Calculated properties

## Zr [P63/mmc, No. 194], interstitial carbon at the prism-plane ⟨a⟩-type edge dislocation, 1/3⟨11-20⟩(1-100) slip system, line direction ξ = [0001], 1 defect per 10.2 Å of line length
DFT (PBEsol) results
remark: the same calculation in r2SCAN missed its lab check in other metals
segregation energy to the dislocation, sign chosen so that positive means attraction: 0.16 eV